formula & system & functional & remark & electron–dopant scattering potential (rms matrix element × cell volume) for states 0.70 Å⁻¹ apart and 1.31 eV from the band edge [eV Å³] \\
\hline
α-Ga2O3 (R-3c) with Ce on 3.12% of the Ga sites (1.3×10²¹ cm⁻³) & periodic array of neutral dopants, at the undoped r2SCAN lattice, no spin-orbit coupling & LAK on r2SCAN geometries & not checked against measurements; dopant states pin the Fermi level, so the carrier count is an estimate & 54 \\